{"formula": "reaction Hf(HN(CH3)2)(N(CH3)2)(NH2)* → Hf(N(CH3)2)(NH2)* + HN(CH3)2* on Hf/N-terminated HfN(100)", "xc": "harmonic transition-state theory on RPBE//rev-vdW-DF2", "remark": "the barrier may be too low, as DFT didn't follow the whole path", "base-10 logarithm of the forward reaction rate constant in s⁻¹ at 200 °C": 7.8, "base-10 logarithm of the forward reaction rate constant in s⁻¹ at 300 °C": 8.7, "base-10 logarithm of the forward reaction rate constant in s⁻¹ at 400 °C": 9.4, "log10(k_rev/s⁻¹) at 300 °C, per site at unit coverages": 9.8}
{"formula": "the reaction CH3CH2OH* → CH2CH2OH* + H* on Mo(110) precovered with 8.9 Cl per nm²", "case": "1.12 nm² cell", "xc": "harmonic transition-state theory on r2SCAN+rVV10//rev-vdW-DF2", "remark": "the same calculation in rev-vdW-DF2 missed its lab check on clean surfaces' barriers; the layer rearranges into a higher form than its reference, and a lower one may exist", "base-10 logarithm of the forward reaction rate constant in s⁻¹ at 200 °C": -5.6, "base-10 logarithm of the forward reaction rate constant in s⁻¹ at 300 °C": -2.7, "base-10 logarithm of the forward reaction rate constant in s⁻¹ at 400 °C": -0.7, "log10(k_rev/s⁻¹) at 300 °C, per site at unit coverages": 7.8, "log10 of the unblocked reaction probability per gas-surface encounter at 300 °C (no blocking by the layer)": -15.6}
{"formula": "CH₂CH(CH)O(ads) → CHCH(CH)O(ads) + H(ads) on the Ir(100) surface", "xc": "harmonic transition-state theory on rev-vdW-DF2", "remark": "this method missed its lab check on barriers", "base-10 logarithm of the forward reaction rate constant in s⁻¹ at 200 °C": 7.4, "base-10 logarithm of the forward reaction rate constant in s⁻¹ at 300 °C": 8.5, "base-10 logarithm of the forward reaction rate constant in s⁻¹ at 400 °C": 9.2, "log10(k_rev/s⁻¹) at 300 °C, per site at unit coverages": 6.5}
{"formula": "CH₂CCHCCH* → CH₂CCHCC* + H* on Al/Cu-terminated η2-CuAl(001) (axes b < c < a)", "xc": "harmonic transition-state theory on r2SCAN+rVV10//rev-vdW-DF2", "remark": "the same calculation in rev-vdW-DF2 missed its lab check on barriers", "base-10 logarithm of the forward reaction rate constant in s⁻¹ at 200 °C": 4.7, "base-10 logarithm of the forward reaction rate constant in s⁻¹ at 300 °C": 6.2, "base-10 logarithm of the forward reaction rate constant in s⁻¹ at 400 °C": 7.3, "log10(k_rev/s⁻¹) at 300 °C, per site at unit coverages": 6.2, "log10 of the reaction probability per incident gas molecule at 300 °C": 0.0}